DFT results

Ti(OiPr)4 adsorbed on hydroxylated wurtzite ZnO(0001), with 5.6 bridging OH per nm², molecular adsorbate, areal density 0.69 nm⁻² | r2SCAN+rVV10 (remark: partly dissociated, with a bond stretched by over 18%; the slab has an unscreened polarization field; a bond of the surface opens) | net Bader charge on the adsorbate: -0.28 e | vacuum level shift on adsorption: 0.94 eV
amorphous 5:1:6 indium-gallium-zinc oxide, In atom (bonded to 6 O; 3.96 Å from the defect) at interstitial H (charge +1; as a hydroxyl; nearest metals In at 2.6 Å, In at 2.7 Å, In at 2.7 Å, Zn at 2.9 Å and Ga at 2.9 Å) | LAK on r2SCAN geometries (remark: such values missed their lab check, which had only other elements; a learned potential made the glass; includes a lasting rearrangement of the glass) | quadrupole coupling C_Q of ¹¹⁵In: -117 MHz
amorphous 5:1:3 indium-gallium-zinc oxide, O atom (of a hydroxyl; neighbours In at 2.11 Å (which has 6 O), Zn at 2.13 Å (5 O); H at 1.008 Å; 1.01 Å from the defect) at interstitial H (charge +1; as a hydroxyl; nearest metals In at 2.5 Å, In at 2.6 Å, Zn at 2.6 Å, In at 2.7 Å and Zn at 2.7 Å), spectral broadening 1 eV, measured ZnO peak used as the energy calibration standard | r2SCAN with half a core hole (remark: not checked against measurements; a learned potential made the glass) | peak cross-section of the O K-edge absorption (1st of 2 peaks): 0.95 Mb | peak cross-section of the O K-edge absorption (2nd of 2 peaks): 1.38 Mb
monoclinic hafnium oxide (P2_1/c, no. 14), defect pair of Si substituting for Hf and Nb substituting for Hf, charge 0, spin 1/2, about C1 symmetry, nucleus: Hf with 7 O at 2.06 to 2.24 Å, 3.42 Å from the atom with the most spin | PBEsol on HSE06 geometries | net spin on the atom (in its Voronoi cell): 0.011 electrons
O vacancy with added NH near the interface of SiO2 on relaxed Si0.25Ge0.75(001), in the amorphous SiO2, 0.0 Å away from interface 1 | TASK (remark: one site in one model; one charge is only metastable; the passivant doesn't stay bonded at the defect; its rebonding leaves an atom further out short of a bond; the same calculation in HSE06 missed its lab check) | transition level above valence band of Si0.25Ge0.75 (0/-1): 2.51 eV | transition level above valence band of Si0.25Ge0.75 (0/-2): 1.41 eV
an Al vacancy near the interface of SiO2 on the polar faces of Al0.25Ga0.75N, 3.1 Å into the Al0.25Ga0.75N from interface 1, the metal face, (0001), of Al0.25Ga0.75N against SiO2, at a site bonded to 4 N | HSE06 (remark: one site in one model; this method missed its lab check; includes rebonding) | vertical level above valence band of Al0.25Ga0.75N (charge 0 to -1): 2.16 eV | relaxation energy after the vertical transition (charge 0 to -1): 0.86 eV | vertical level above valence band of Al0.25Ga0.75N (charge -1 to 0): 0.58 eV | relaxation energy after the vertical transition (charge -1 to 0): 0.71 eV | mass-weighted displacement ΔQ between the charge states (0/-1): 12.2 amu^½ Å
silanol-terminated SiO2 (α-cristobalite, (101) face) with 4.9 single ≡Si–OH sites per nm², C atom (in C2H7NOSb; bonded to 3 H and N; C-N 1.47 Å) of the adsorbed product of the step O-Sb(NMe2)2* + H2O → O-Sb(NMe2)(OH)* + HNMe2 (earlier: Sb(NMe2)3 binds at O-H and loses NMe2 as HNMe2), surface coverage 0.61 nm⁻² | r2SCAN on r2SCAN+rVV10 geometries (remark: the product may have lower forms) | Bader charge of C (ground state): 0.34 e
β-gallium oxide, defect pair of N substituting for O and Li substituting for Ga, charge +1, spin 1, on the Ga site with 4 O at a mean 1.84 Å and the O site with 3 Ga at a mean 1.91 Å, about C1 symmetry, nucleus: O with 3 Ga at 1.84 to 1.92 Å, 2.61 Å from the atom with the most spin | PBEsol on HSE06 geometries | isotropic ¹⁷O hyperfine coupling a: -9.49 MHz | axial ¹⁷O hyperfine coupling b (A∥ = a + 2b): -2.55 MHz | quadrupole coupling eQVzz/h of ¹⁷O: 6.97 MHz | net spin on the atom (in its Voronoi cell): 0.034 electrons